First-principles data

crystal, symmetry, method, result
ZrAuGaAl, Pmmm, DFT-r2SCAN, bulk modulus 127 GPa
TiU2Rb2Se6, "C2/m, monoclinic", r2SCAN+rVV10, field gradient Vzz (Rb) -5.20 ×10²¹ V/m²; field gradient's asymmetry (Rb) 0.12; quadrupole coupling size (Rb) 16.8 MHz; highest NQR line (Rb) 8.41 MHz; field gradient Vzz (Ti) 1.26 ×10²¹ V/m²; field gradient's asymmetry (Ti) 0.31